First-principles data

the aqueous oxidation of the Si-Si bond of SiF3-SiH2PH2 (a cluster model of phosphorus-doped silicon) by HO2⁻ (stepwise oxidation mechanism, 3 additional explicit waters, etchant concentration 1 mol/L) was studied in B3LYP-D4/C-PCM (remark: this method missed its lab check), where its Gibbs energy rise at 25 °C (between the two points that set ωB97M-V's barrier) equals 22.8 kJ/mol.
Within B3LYP-D4/C-PCM, Si-Si oxidation by ClO⁻(aq) at Si(OH)2-Si (edge of H-passivated Si10 cage, Si(100) cluster model) (+3 explicit H2O, 1 M etchant, 1-step oxidation) (remark: this method missed its lab check; only the oxidant's O transfer was searched, and its Cl transfer may be much faster) is found to have a Gibbs energy rise at 25 °C (between the two points that set ωB97M-V's barrier) of 45.6 kJ/mol.
hydrolysis of the Mo–O bond in the MoO3 cluster model MoO2(OH)-OMoO2OH by H2O in aqueous solution (2 extra explicit H2O, pure water, hydrolysis reaction) was studied in B3LYP-D4/C-PCM (remark: this method missed its lab check; the metal has fewer neighbors than in many solids, so may react far more easily than its film; the metal may hold too few waters; ωB97M-V's barriers on metals are below measured ones; forms with a further bridge, which can be much lower, were left out), where its Gibbs energy rise at 25 °C (between the two points that set ωB97M-V's barrier) equals 39.3 kJ/mol.
Within B3LYP-D4/C-PCM, hydrated HF and H3O⁺ cleaving the Ge-Ge bond of Ge(GeH3)2(OH)-GeH3, a cluster model of Ge (associative mechanism, 3 additional explicit waters, preformed etchant complex at 1 mol/L) (remark: this method missed its lab check; ωB97M-V's barriers for Ge and SiGe are far above those from measured etch rates) is found to have a Gibbs energy rise at 25 °C (between the two points that set ωB97M-V's barrier) of 144.7 kJ/mol.
H3PO4-mediated Si–O bond hydrolysis in SiF3–OSi(OSiH3)3 (SiO2 cluster model) in water (3 additional explicit H₂O, etchant at 1 mol L⁻¹, associative reaction path) was studied in B3LYP-D4/C-PCM (remark: this method missed its lab check), where its Gibbs energy rise at 25 °C (between the two points that set ωB97M-V's barrier) equals 26.3 kJ/mol.
Within B3LYP-D4/C-PCM, H3PO4-mediated Sn–O bond scission in the SnO2 model cluster Sn(OH)F2-OSn(OH)3 in water (3 extra explicit H2O, [etchant] = 1 M, incoming ligand coordinates to the metal first) (remark: this method missed its lab check; rough, as its top isn't a saddle; the metal has fewer neighbors than in many solids, so may react far more easily than its film; the metal may hold too few waters; ωB97M-V's barriers on metals are below measured ones; forms with a further bridge, which can be much lower, were left out) is found to have a Gibbs energy rise at 25 °C (between the two points that set ωB97M-V's barrier) of 56.4 kJ/mol.
Within B3LYP-D4/C-PCM, the breaking of the silicon–silicon bond in Si(OH)3-Si(SiH3)2GeH3 (a molecular model of SiGe) by the HF2⁻ ion in water (3 additional explicit H₂O, etchant at 1 mol L⁻¹, associative reaction path) (remark: this method missed its lab check) is found to have a Gibbs energy rise at 25 °C (between the two points that set ωB97M-V's barrier) of 51.2 kJ/mol.
Al–O bond cleavage by HBr in the aluminum silicate cluster model Al(OH)2(H2O)-OSi(OH)3 in aqueous solution (extra explicit H2O: 3, etchant: 1 mol/L, preassociated, pathway: metal binds incoming ligand first) was studied in B3LYP-D4/C-PCM (remark: this method missed its lab check; the metal has fewer neighbors than in many solids, so may react far more easily than its film; the metal may hold too few waters; ωB97M-V's barriers on metals are below measured ones; forms with a further bridge, which can be much lower, were left out), where its Gibbs energy rise at 25 °C (between the two points that set ωB97M-V's barrier) equals 55.1 kJ/mol.